Simulation summary

1. methylated amorphous SiO2 (a model of SiOCH), with 2.8 Si-CH3 and 1.4 OH per nm², carrying the product of O-H* + RuCp2 → O-Ru(C5H5)* + CpH, reaction Ru(C5H5)* + H2 → RuH(C5H5)* + H* (with that H on an atom that held the fragment), 10 Pa gas pressure, 1.45 nm² cell: transition-state theory on optB88-vdW//r2SCAN+rVV10 (remark: not checked against measurements; one patch of a glass that a learned potential made; the slab may have a lower form) decadic logarithm of the rate coefficient in s⁻¹ for reaction out of the adsorbed state at 250 °C 4.3
2. amorphous Al2O3 with 7.2 OH per nm², reaction Mo(MeCp)(CO)2(NO) → Mo(MeCp)(CO)(NO)* + CO (Mo(MeCp)(CO)2(NO) = dicarbonyl(methylcyclopentadienyl)(nitrosyl)molybdenum) at a full inhibitor layer of (dimethylamino)trimethylsilane (bound by SiMe3(NMe2) + H* → SiC3H9* + C2H7N; 2.7 per nm²), 1.11 nm² cell, gas at 10 Pa: transition-state theory on ωB97M-V//r2SCAN+rVV10 (remark: not checked against measurements; an unconfirmed saddle; one patch of a glass that a learned potential made; the slab has a lower form; with estimated vibrations) decadic logarithm of the rate coefficient in s⁻¹ for reaction out of the adsorbed state at 250 °C -8.5
3. a-Si$_2$N$_2$O (NH$_2$: 1.7 nm⁻², OH: 3.4 nm⁻², NH: 3.4 nm⁻²), reaction O-[C3H9Si]* + MoCl5 → O-MoCl4* + [C3H9Si]Cl at a full inhibitor layer of (dimethylamino)trimethylsilane (bound by SiMe3(NMe2) + H* → SiC3H9* + C2H7N; 2.5 per nm²), less one molecule per cell,, 10 Pa gas pressure, 1.18 nm² cell: transition-state theory on rev-vdW-DF2//r2SCAN+rVV10 (remark: not checked against measurements; its edge-sharing tetrahedra may be unusually reactive; one patch of a glass that a learned potential made; the slab has a lower form; with estimated vibrations) decadic logarithm of the rate coefficient in s⁻¹ for reaction out of the adsorbed state at 400 °C -7.0
4. bare Mo(110) surface, reaction HfCl4 → HfCl3* + Cl* at a full inhibitor layer of ethanol (bound by EtOH → C2H5O* + ½ H2; 5.9 per nm²), 10 Pa gas pressure, 1.54 nm² cell: transition-state theory on optB88-vdW//r2SCAN+rVV10 (remark: not checked against measurements; a higher saddle may lie on the way; from a constrained structure, not a true saddle; includes a rearrangement of the surface; the inhibitors move aside, over an unknown barrier; the top may be a constrained point on the way into the layer; with estimated vibrations) decadic logarithm of the rate coefficient in s⁻¹ for reaction out of the adsorbed state at 250 °C 2.0
5. bare TiN(100) slab, reaction [C5H9O2]* + Ru(EtCp)2 → EtCp* + [C5H9O2]Ru(EtCp)* (Ru(EtCp)2 = bis(ethylcyclopentadienyl)ruthenium) at a full inhibitor layer of pivalic acid (bound by tBuCOOH → C5H9O2* + ½ H2; 3.9 per nm²), 10 Pa gas pressure, 1.78 nm² cell: transition-state theory on rev-vdW-DF2//r2SCAN+rVV10 (remark: not checked against measurements; from a constrained structure, not a true saddle; its electronic state is in doubt; the reference layer relaxed to a lower form; with estimated vibrations) decadic logarithm of the rate coefficient in s⁻¹ for reaction out of the adsorbed state at 250 °C -86.3
6. bare Cu(111) surface, reaction [C5H4N]* + Hf(OtBu)4 → OtBu* + [C5H4N]Hf(OtBu)3* (Hf(OtBu)4 = tetrakis(tert-butoxo)hafnium) at a full inhibitor layer of pyridine (bound by pyridine → C5H4N* + ½ H2; 4.7 per nm²), 10 Pa gas pressure, 1.48 nm² cell: transition-state theory on rev-vdW-DF2//r2SCAN+rVV10 (remark: not checked against measurements; a surface atom is drawn up, over an unknown barrier; from a constrained structure, not a true saddle; with estimated vibrations) decadic logarithm of the rate coefficient in s⁻¹ for reaction out of the adsorbed state at 250 °C -32.0
7. bare W(110) surface, reaction triazole → C2H2N3* + H* (by N-H scission; triazole = 1,2,4-triazole), 10 Pa gas pressure, 1.13 nm² cell: transition-state theory on optB88-vdW//r2SCAN+rVV10 (remark: r2SCAN+rVV10 missed its lab check on sticking probabilities; with estimated vibrations) decadic logarithm of the rate coefficient in s⁻¹ for reaction out of the adsorbed state at 250 °C 3.4
8. amorphous HfO$_2$ surface bearing 6.7 OH groups per nm², reaction Ti(NMe2)4 → Ti(NMe2)3* + NMe2* (Ti(NMe2)4 = tetrakis(dimethylamido)titanium), 10 Pa gas pressure, 1.19 nm² cell: transition-state theory on optB88-vdW//r2SCAN+rVV10 (remark: r2SCAN+rVV10 missed its lab check on sticking probabilities; a lower path may exist; includes a rearrangement of the surface; one patch of a glass that a learned potential made; with estimated vibrations) decadic logarithm of the rate coefficient in s⁻¹ for reaction out of the adsorbed state at 250 °C 2.9
9. amorphous Si$_3$N$_4$ with surface densities of 4.3 NH$_2$ and 4.3 NH per nm², reaction EtSH → SEt* + H* (by S-H scission, opening one of the surface's Si-N bonds; EtSH = ethanethiol), 10 Pa gas pressure, 1.16 nm² cell: transition-state theory on ωB97M-V//r2SCAN+rVV10 (remark: r2SCAN+rVV10 missed its lab check on sticking probabilities; its edge-sharing tetrahedra may be unusually reactive; one patch of a glass that a learned potential made; the slab has a lower form; with estimated vibrations) decadic logarithm of the rate coefficient in s⁻¹ for reaction out of the adsorbed state at 250 °C 3.3
10. bare Ru(0001) surface, reaction [C3H8N]* + HfCl4 → Cl* + [C3H8N]HfCl3* at a full inhibitor layer of trimethylamine (bound by NMe3 → C3H8N* + ½ H2; 3.2 per nm²), 10 Pa gas pressure, 1.57 nm² cell: transition-state theory on optB88-vdW//r2SCAN+rVV10 (remark: not checked against measurements; from a constrained structure, not a true saddle; the top may be a constrained point on the way into the layer; with estimated vibrations) decadic logarithm of the rate coefficient in s⁻¹ for reaction out of the adsorbed state at 250 °C 8.9
11. Cu$_2$O(100) slab with 5.6 bridge-bonded OH per nm² (native Cu oxide model), reaction CoCp2 → Co(C5H5)* + C5H5* (CoCp2 = bis(cyclopentadienyl)cobalt), 10 Pa gas pressure, 1.43 nm² cell: transition-state theory on rev-vdW-DF2//r2SCAN+rVV10 (remark: this method missed its lab check on sticking probabilities; a higher saddle may lie on the way; a lower path may exist; a spin crossing wasn't calculated; its electronic state is in doubt; with estimated vibrations) decadic logarithm of the rate coefficient in s⁻¹ for reaction out of the adsorbed state at 250 °C -10.2
12. wurtzite-structure (B4) CoO(0001) with 5.7 bridging OH per nm², standing in for the native oxide of cobalt, reaction O-H* + HfCp(OMe)3 → O-Hf(OMe)3* + CpH (HfCp(OMe)3 = (cyclopentadienyl)trimethoxohafnium), 10 Pa gas pressure, 1.40 nm² cell: transition-state theory on rev-vdW-DF2//r2SCAN+rVV10 (remark: this method missed its lab check on sticking probabilities; includes a rearrangement of the surface; other bonds change too; this method nearly closes the oxide's gap; with estimated vibrations) decadic logarithm of the rate coefficient in s⁻¹ for reaction out of the adsorbed state at 250 °C 8.8